DFT results

optB88-vdW//rev-vdW-DF2 run on adsorbed N₂O on Ru(0001) with preadsorbed CH₃ at 5.9 per nm², 1.02 nm² cell (remark: the same calculation in rev-vdW-DF2 missed its lab check on clean surfaces; an adsorbed state may be short-lived) finished: change in adsorption energy from the clean surface (positive if weaker) = -0.10 eV
RPBE//rev-vdW-DF2 run on CHOH adsorbed on Mo(321) precovered with 1.8 acac per nm², 1.67 nm² cell, acac: acetylacetonate (remark: the same calculation in rev-vdW-DF2 missed its lab check on clean surfaces; the layer has a lower arrangement that the search missed; the clean surface's cell may differ in width) finished: change in adsorption energy from the clean surface (positive if weaker) = 0.05 eV
r²SCAN+rVV10//rev-vdW-DF2 run on adsorbed CHOH on Rh(211) with preadsorbed CO at 9.4 per nm², 1.07 nm² cell (remark: the same calculation in rev-vdW-DF2 missed its lab check on clean surfaces; an adsorbed state may be short-lived; the slab's lower magnetic state isn't used) finished: change in adsorption energy from the clean surface (positive if weaker) = 0.45 eV
optB88-vdW//rev-vdW-DF2 run on AlI₃ adsorbed on Al-terminated θ-CuAl₂(001) precovered with 2.2 hfac per nm², 1.83 nm² cell, hfac: hexafluoroacetylacetonate (remark: the same calculation in rev-vdW-DF2 missed its lab check on clean surfaces; the surface itself rearranges; the layer rearranges into a higher form than its reference, and a lower one may exist; an adsorbed state may be short-lived; the layer has a lower arrangement that the search missed; the search may have missed a lower arrangement of the layer; the clean surface's cell may differ in width; it binds differently on the clean surface) finished: change in adsorption energy from the clean surface (positive if weaker) = 1.19 eV
optB88-vdW//rev-vdW-DF2 run on CH₃N(CH₃)CH₂C(CH₃)O* on Al/Ni-terminated NiAl(110) bearing 2.4 pre-adsorbed 1-dimethylamino-2-propoxide (dmap) ligands per nm², 1.64 nm² cell, dmap: 1-dimethylamino-2-propoxide (remark: the same calculation in rev-vdW-DF2 missed its lab check on clean surfaces; the layer has a lower arrangement that the search missed; the clean surface's cell may differ in width; it binds differently on the clean surface) finished: change in adsorption energy from the clean surface (positive if weaker) = 0.98 eV
r²SCAN+rVV10//rev-vdW-DF2 run on adsorbed Ir(CH₂CHCH₂)₃ on Ir(111) with preadsorbed NH at 3.7 per nm², 1.61 nm² cell (remark: the same calculation in rev-vdW-DF2 missed its lab check on clean surfaces; the layer rearranges into a lower form than its reference; the search may have missed a lower arrangement of the layer; it binds differently on the clean surface) finished: change in adsorption energy from the clean surface (positive if weaker) = 0.63 eV
RPBE//rev-vdW-DF2 run on Ni(dmap)2 adsorbed on Ni/Si-terminated NiSi(111) precovered with 1.3 dmap per nm², 1.54 nm² cell, dmap: 1-dimethylamino-2-propoxide (remark: the same calculation in rev-vdW-DF2 missed its lab check on clean surfaces; an adsorbed state may be short-lived) finished: change in adsorption energy from the clean surface (positive if weaker) = 0.56 eV
RPBE//rev-vdW-DF2 run on SiHCl₃ on the Si-terminated (110) surface of Mo₃Si precovered with 11.8 N/nm², 1.35 nm² cell (remark: the same calculation in rev-vdW-DF2 missed its lab check on clean surfaces; the surface itself rearranges; the layer rearranges into a lower form than its reference; may include a further rebuilding of the surface; it binds differently on the clean surface) finished: change in adsorption energy from the clean surface (positive if weaker) = 0.05 eV